First-principles data

Within SCAN+rVV10, Nb-site Mn (7-fold site) in Nb5Te4 (No. 87) (1 in 15) is found to have a N(E) within ~0.4 eV of EF of 0.477 states/eV per atom, a spin polarization around the Fermi energy of -6.77 %, a net magnetic moment of the simulation cell (spin only) of 3.382 μ_B and a highest spin moment of any atom of 4.003 μ_B. Within MEAM (force field), a (100) slab of Pd3Ni (No. 139) (7.6 Å film) is found to have an E_surf of 1.72 J/m^2.